Simulation summary

When a (100)-oriented surface of IrSrGe3 [I4mm, No. 107] (13.3 Å film) is calculated with r2SCAN+SOC, the density of states within about 0.2 eV of the Fermi level is 0.431 states/eV per atom.
When CoRh [P4/mmm, No. 123] is calculated with PBEsol+DMFT, the largest lasting moment of a d shell in the paramagnet is 1.022 μB, the largest instantaneous moment of a d shell is 1.759 μB and the mass enhancement of the quasiparticles is 2.293.
When a (100)-oriented surface of Ir2NbYSb2 [Pmn21, No. 31] (8.9 Å film) is calculated with PET-MAD-S 1.6+D3(BJ) (machine-learned potential), the surface energy is 1.74 J/m2.
We ran GGA-PBEsol on NiPdPtFe [R3m, No. 160] (remark: without LO-TO splitting) and found that its top optical phonon is 270 cm-1.
We ran GGA-PBEsol on a niobium dopant on a vanadium site (Nb(V)) in MoV4Zr [F-43m, No. 216] (1 in 16) and found that its substitution energy is 0.30 eV.
We ran r²SCAN on a fluorine dopant on a nitrogen site (FN) (next to 2 Nb, 1 Ti and 3 W) in W2NbTiN4 [Amm2, No. 38] (1 in 12) and found that its lattice constant a is 2.881 Å, its lattice constant b is 5.703 Å, its lattice constant c is 10.11 Å, its mean distance from the doped site to its 6 nearest neighbours is 2.286 Å and its change in volume per atom is 2.195 %.
When a (010)-oriented surface of ScSbTe3 [Pnma, No. 62] (6.3 Å film) is calculated with HSE, the ionization energy is 5.48 eV.
We ran r²SCAN on a neutral titanium vacancy defect (VTi) (site 3 of 3) in Ti2ZrN3 [P-3m1, No. 164] (48-atom cell) and found that its mean outward shift of the defect site's first shell of neighbours is 0.104 Å and its largest shift of a host atom is 0.104 Å.
We ran GGA-PBEsol on a (11-20)-oriented surface of SnHgSr [P63mc, No. 186] (4.9 Å film) and found that its mean distance to the nearest neighbour is 2.945 Å, its distance between the film's outermost nuclei is 2.525 Å and its shortest distance between two atoms is 2.885 Å.
When InNbTi2 [Cmcm, No. 63] is calculated with GGA-PBEsol, the elastic Debye temperature is 351.9 K.
We ran HSE on a neutral Co vacancy in CoAuIn3 [P3m1] (30-atom cell) (remark: doubtful: the average over energy may be far from the value at the Fermi level itself, and can even change the other way) and found that its density of states within about 0.4 eV of the Fermi level is 0.291 states/eV per atom.
When SrNa2O2 [P-3m1, No. 164] is calculated with WC, the calculated smallest direct gap is 2.736 eV.